* dimerized Si(100) slab (2×1 reconstruction, one terminal H per dimer atom), band of the Si-Si stretch of Si bonded to three C and Si (mixed with the motion of the slab's own bonds; one mode per cell) at the reacting site after the step Si-H* + SiMe3Cl → Si-SiMe3* + HCl, A$_{cell}$ = 1.2 nm²: rev-vdW-DF2 (remark: not checked against measurements; the product may have lower forms; less sure, as it couples to atoms that were held) I$_{IR}$ per cell (E ⊥ surface) 0.2 km/mol
* hydroxylated α-cristobalite SiO$_{2}$(101) (single silanols, 4.9 OH/nm²), band of the rock of CH3 bonded to C (the 2nd highest in wavenumber of 3 such; 2 modes per cell) at the reacting site after the step O-H* + Hf(NEtMe)4 → O-Hf(NEtMe)3* + HNEtMe, A$_{cell}$ = 1.6 nm²: rev-vdW-DF2 (remark: not checked against measurements; the product may have lower forms) I$_{IR}$ per cell (E ⊥ surface) 6.3 km/mol
* hydroxylated α-Al2O3(0001), with 15.3 bridging OH per nm², band of the bend of OH bonded to two Al (the 4th highest in wavenumber of 4 such; one mode per cell) at the reacting site after the step O-H* + O-HfCl3* → (O)2HfCl2* + HCl (earlier: HfCl4 binds at O-H and loses Cl as HCl), 1.4 nm² cell: rev-vdW-DF2 (remark: not checked against measurements; the product may have lower forms; less sure, as it couples to atoms that were held) I$_{IR}$ per cell (E ⊥ surface) 2.9 km/mol
* hydroxylated ($\bar{1}$11) face of monoclinic-phase HfO$_{2}$ with singly coordinated OH at 2.3 nm⁻² and bridging OH at 2.3 nm⁻², band of the bend of OH bonded to two Hf (the lower in wavenumber of 2 such; 3 modes per cell) at the reacting site before the step O-H* + HfI4 → O-HfI3* + HI, A$_{cell}$ = 1.3 nm²: DFT (PBEsol) (remark: not checked against measurements) I$_{IR}$ per cell (E ⊥ surface) 80 km/mol
* β-Si$_{3}$N$_{4}$(0001) surface terminated with 6.0 NH$_{2}$ and 6.0 NH per nm², band of the twist of NH2 bonded to Hf and Si (mixed with the wag of NH2 bonded to Hf and Si; the higher in wavenumber of 2 such; one mode per cell) at the reacting site after the step N-HfCl3* + NH3 → N-HfCl2(NH2)* + HCl (earlier: HfCl4 binds at N-H and loses Cl as HCl), A$_{cell}$ = 1.5 nm²: DFT (PBEsol) (remark: not checked against measurements; the product may have lower forms) I$_{IR}$ per cell (E ⊥ surface) 22 km/mol
* hydroxylated (010) face of β-phase Ga$_{2}$O$_{3}$ with singly coordinated OH at 5.8 nm⁻² and bridging OH at 5.8 nm⁻², band of the bend of OH bonded to two Ga (mixed with the bend of OH bonded to Ga; the 5th highest in wavenumber of 6 such; 5 modes per cell), A$_{cell}$ = 1.4 nm²: DFT (PBEsol) (remark: not checked against measurements; rough, from few k-points) infrared band strength per cell, summed over the two in-plane axes 580 km/mol
* Si0.5Ge0.5(100), with OH on each dimer's Si and H on its Ge, on alternate sides of the row, band of the Si-O stretch of OH bonded to Si (mixed with the bend of OH bonded to Si; motion of the slab's own bonds; the lower in wavenumber of 2 such; 4 modes per cell), A$_{cell}$ = 1.2 nm²: DFT (PBEsol) (remark: not checked against measurements; one random arrangement of the alloy) I$_{IR}$ per cell (E ⊥ surface) 290 km/mol
* hydroxylated monoclinic ZrO$_{2}$($\bar{1}$11) slab carrying 2.3 terminal OH groups, 2.3 bridging OH groups and 2.3 H$_{2}$O molecules per square nanometer, band of the bend of OH bonded to two Zr (the lower in wavenumber of 2 such; 3 modes per cell), A$_{cell}$ = 1.3 nm²: rev-vdW-DF2 (remark: not checked against measurements) I$_{IR}$ per cell (E ⊥ surface) 160 km/mol